crystal  symmetry  method  net magnetic moment [μB per atom]
AcPdP  P-6m2  r2SCAN  0.00
CsSiHS  #11  r2SCAN+rVV10  0.00